First-principles data

Compound; Space group; Functional; Remark; Result
Ag2CuO(SeO3); P-1; r²SCAN+rVV10; the magnetic order is undecided; "maximum on-site magnetic moment 0.57 Bohr magnetons; magnetisation μ0M 0.05 T; magnitude of the spin polarization at the Fermi level 100 %; energy gain of the FM state over the most stable alternative spin configuration 2 meV per magnetic atom"
Ag1 Cu1 O4 Y2; P-4m2, #115; DFT (r2SCAN); -; "maximum on-site magnetic moment 0.48 Bohr magnetons; magnetisation μ0M 0.00 T; magnitude of the spin polarization at the Fermi level 0.00 %; energy gain of the FM state over the most stable alternative spin configuration -39 meV per magnetic atom"
MgNb3Fe2Co2Al16; P4/mmm; DFT (r2SCAN); -; "maximum on-site magnetic moment 0.89 Bohr magnetons; magnetisation μ0M 0.00 T; magnitude of the spin polarization at the Fermi level 0.00 %"
Ir1 O6 Y1 Zr1; Pca21, #29; r²SCAN+rVV10; -; "maximum on-site magnetic moment 0.55 Bohr magnetons; magnetisation μ0M 0.00 T; energy gain of the FM state over the most stable alternative spin configuration -86 meV per magnetic atom"
RuVO5; P2/c; r²SCAN+rVV10; -; "maximum on-site magnetic moment 0.99 Bohr magnetons; magnetisation μ0M 0.00 T; energy gain of the FM state over the most stable alternative spin configuration -140.5 meV per magnetic atom"
CrRuSbO7; P2/c; r²SCAN+U+rVV10; the magnetic order is undecided; "maximum on-site magnetic moment 2.01 Bohr magnetons; magnetisation μ0M 0.22 T; magnitude of the spin polarization at the Fermi level 79 %; energy gain of the FM state over the most stable alternative spin configuration -46 meV per magnetic atom"
WSeF2; P3; r²SCAN+U+rVV10; the magnetic order is undecided; "maximum on-site magnetic moment 1.51 Bohr magnetons; magnetisation μ0M 0.06 T"
Fe1 Hf2 Nb1; Cmcm, #63; DFT (r2SCAN); the magnetic order is undecided; "maximum on-site magnetic moment 1.13 Bohr magnetons; magnetisation μ0M 0.00 T; magnitude of the spin polarization at the Fermi level 0.00 %; energy gain of the FM state over the most stable alternative spin configuration -3 meV per magnetic atom"
Mn2GaSi; P4/mmm; DFT (r2SCAN); -; "maximum on-site magnetic moment 3.00 Bohr magnetons; magnetisation μ0M 0.00 T; magnitude of the spin polarization at the Fermi level 0.00 %; energy gain of the FM state over the most stable alternative spin configuration -28 meV per magnetic atom"
Pt1 Te5 Ti1 Y1; C2/m, #12; r²SCAN+rVV10; the magnetic order is undecided; "maximum on-site magnetic moment 0.32 Bohr magnetons; magnetisation μ0M 0.00 T; magnitude of the spin polarization at the Fermi level 0.00 %; energy gain of the FM state over the most stable alternative spin configuration 0.0 meV per magnetic atom"
CrRh3O6; P21/c; r²SCAN+U; -; "maximum on-site magnetic moment 2.42 Bohr magnetons; energy gain of the FM state over the most stable alternative spin configuration -2 meV per magnetic atom"
Al2 In1 Mn1; P4/nmm, #129; DFT (r2SCAN); the magnetic order is undecided; "maximum on-site magnetic moment 2.63 Bohr magnetons; magnetisation μ0M 0.00 T; magnitude of the spin polarization at the Fermi level 0.00 %; energy gain of the FM state over the most stable alternative spin configuration -2.1 meV per magnetic atom"
In2 O8 Ru1 Ta1; P2/c, #13; DFT (r2SCAN); -; "maximum on-site magnetic moment 1.44 Bohr magnetons; magnetisation μ0M 0.00 T; energy gain of the FM state over the most stable alternative spin configuration -40.6 meV per magnetic atom"
ordered LuFe2Ge0.5Si0.5C; Pmma, #51; DFT (r2SCAN); -; "maximum on-site magnetic moment 1.85 Bohr magnetons; magnetisation μ0M 0.00 T; magnitude of the spin polarization at the Fermi level 0.00 %; energy gain of the FM state over the most stable alternative spin configuration -131 meV per magnetic atom"
TcCo2B; Cmcm; DFT (r2SCAN); -; "maximum on-site magnetic moment 1.44 Bohr magnetons; magnetisation μ0M 1.00 T; magnitude of the spin polarization at the Fermi level 4 %; energy gain of the FM state over the most stable alternative spin configuration 17 meV per magnetic atom"
Ti3Cr3SnGeSi; P-6; DFT (r2SCAN); -; "maximum on-site magnetic moment 2.41 Bohr magnetons; magnetisation μ0M 0.42 T; magnitude of the spin polarization at the Fermi level 7 %; energy gain of the FM state over the most stable alternative spin configuration 100 meV per magnetic atom"